TiMoSe4 in P-6m2 was studied in GFN1-xTB (tight binding) (remark: doubtful: it relaxed to a cell whose proportions differ from the given one's by over 8%), where its density of states N(E) averaged over approximately E_F ± 0.4 eV equals 0.663 states/eV per atom. strontium subnitride in R-3m was studied in WC, where its density of states N(E) averaged over approximately E_F ± 0.4 eV equals 0.335 states/eV per atom. Si3CSn2 in I-4m2 was studied in PBEsol, where its density of states N(E) averaged over approximately E_F ± 0.4 eV equals 0.357 states/eV per atom. MoReS2Se2 in Cm was studied in r2SCAN, where its density of states N(E) averaged over approximately E_F ± 0.4 eV equals 0.382 states/eV per atom. Within WC, cubic Laves phase SrPd2 is found to have a density of states N(E) averaged over approximately E_F ± 0.4 eV of 0.465 states/eV per atom. Within LDA (VWN), Mn2Fe2Pt2CoNi in Pm (superlattice with a 1 + 1 repeat) (remark: doubtful: the average over energy may be far from the value at the Fermi level itself, and can even change the other way) is found to have a density of states N(E) averaged over approximately E_F ± 0.4 eV of 1.400 states/eV per atom. Ta4Si3Ge in Pmmm was studied in PBEsol, where its density of states N(E) averaged over approximately E_F ± 0.4 eV equals 0.432 states/eV per atom. BaSrNbTiO6 in P4/mmm (2 + 2 superlattice) was studied in r2SCAN (remark: doubtful: the k-mesh, or the interpolation on it, may be too coarse), where its density of states N(E) averaged over approximately E_F ± 0.4 eV equals 0.206 states/eV per atom. Within r2SCAN+rVV10, gold (remark: doubtful) is found to have a density of states N(E) averaged over approximately E_F ± 0.4 eV of 0.269 states/eV per atom. Within LDA (VWN), LiSc in P4/nmm (superlattice with a 4 + 4 repeat) is found to have a density of states N(E) averaged over approximately E_F ± 0.4 eV of 1.242 states/eV per atom. ScNbRu2 in Fm-3m was studied in PBEsol, where its density of states N(E) averaged over approximately E_F ± 0.4 eV equals 0.286 states/eV per atom. Within PW91, Zr4S4SeTe3 in Cm is found to have a density of states N(E) averaged over approximately E_F ± 0.4 eV of 0.198 states/eV per atom. Within PBE, CoPd in R-3m (superlattice with a 2 + 2 repeat) is found to have a density of states N(E) averaged over approximately E_F ± 0.4 eV of 1.160 states/eV per atom, a near-E_F spin polarization of -58.75 %, a maximum spin magnetic moment on a single atom of 1.855 μ_B, a polarization-averaged intraband plasma energy of 6.136 eV, an in-plane Drude plasma frequency of 6.599 eV and a c-axis Drude plasma frequency of 5.085 eV. Experimentally, CoPd (phase not stated) has an ordered moment of 1.97 μB (for Co, neutron diffraction). Within PBE+D3(BJ), NbMoSe4 in P-6m2 is found to have a density of states N(E) averaged over approximately E_F ± 0.4 eV of 0.390 states/eV per atom. Within PBE, TaWMo in Fmm2 is found to have a density of states N(E) averaged over approximately E_F ± 0.4 eV of 0.498 states/eV per atom. Within PBEsol, EuTl2 in P63/mmc (remark: doubtful) is found to have a density of states N(E) averaged over approximately E_F ± 0.4 eV of 1.113 states/eV per atom and a near-E_F spin polarization of 73.98 %.